DFT results

With CCSD(T)//ωB97X-D3(BJ), we obtain for the gas-phase dissociative ionization e⁻ + disilazane → SiH3NH + SiH3⁺ + 2 e⁻ (remark: not checked against measurements) a reaction threshold energy from thermochemistry at 0 K of 12.74 eV. With r2SCAN+rVV10, we obtain for a free-standing (111) film of 3 cation layers cut from polar orthorhombic (Pca21) HfO2 (polar axis c, with 1 × (OH⁻ added on the positive face and H⁺ added on the negative face) per 45 Å² cell) (remark: not checked against measurements) a CN_eff (cation layer 1 from the polarization's positive face) of 6.1, a CN_eff (cation layer 2 from the polarization's positive face) of 6.7 and a CN_eff (cation layer 3 from the polarization's positive face) of 5.9. With HSE06-D3//r2SCAN+rVV10, we obtain for hexafluorobutadiene adsorbed on bare monoclinic ZrO2(-111) (coverage 0.75 per nm², reacted: split into C4F4 (on O and Zr) and 2 × F (on Zr), 2 C-F bonds opened) (remark: not checked against measurements; other products may be lower) a reactive adsorption energy relative to the gas-phase molecule (negative = exothermic) of -3.85 eV. Calculations on a Ga atom (with a share of the trapped electrons; neighbours O at 1.84, 1.84 and 1.94 Å; nearest metal Ga at 2.60 Å; 2.92 Å from the defect) at an O vacancy holding one H (charge -1; as H on metal; the missing O was bonded to 1 In, 1 Ga and 1 Zn; nearest metals Zn at 2.0 Å, In at 2.1 Å, Ga at 2.2 Å, Ga at 2.6 Å and Ga at 2.9 Å) in amorphous InGaZnO4 (a-InGaZnO4) with HSE06 on r2SCAN geometries (remark: such values missed their lab check; a learned potential made the glass; it may ionize in a larger cell; metals trap two of the electrons, and in HSE06 such forms are almost never as stable as charge +1) yield a nuclear quadrupole coupling constant C_Q of ⁷¹Ga of 27.0 MHz and an EFG asymmetry parameter η of 0.87. Calculations on NH3 adsorbed on bare Mo(110) (coverage 0.89 per nm², intact) with rev-vdW-DF2 yield a closest bonding distance of adsorbate N to surface Mo of 2.30 angstrom. With r2SCAN+rVV10, we obtain for an isolated Cu adatom on Ru(0001) under 1.5% biaxial tensile strain (remark: this method missed its lab check on metal adatoms) an E_ads (vs. isolated atom, negative = bound) of -3.673 eV. Calculations on gaseous V(O)H3 (name: trihydridooxovanadium) with binary-encounter-Bethe (BEB) theory on Hartree-Fock orbitals with an ωB97M-V threshold (remark: not checked against measurements; Hartree-Fock's electronic state may differ from DFT's) yield an electron-impact TICS at 12 eV of 0.000418 Å², an electron-impact TICS at 15 eV of 0.565 Å², an electron-impact TICS at 20 eV of 2.03 Å², an electron-impact TICS at 30 eV of 3.97 Å², an electron-impact TICS at 50 eV of 5.52 Å² and an electron-impact TICS at 70 eV of 5.93 Å². With rev-vdW-DF2, we obtain for the reaction SiFI2* → SiFI* + I* on Si/Ti-terminated C54-TiSi2(131) (axes a < b < c) (remark: this method missed its lab check; the barrier may be far too high, as the path may not begin at the reactant's lowest pose) an E_TS − E_IS, with the adsorbed reactant as initial state of 0.30 eV.